[PBEsol+SOC] TaCr₂AlC₂ (P6₃/mmc, No. 194): mean density of states in a window of roughly ±0.4 eV centred on EF = 0.600 states/eV per atom, maximum local spin moment = 1.450 Bohr magnetons, largest magnitude of the atomic orbital moment μL = 0.005 Bohr magnetons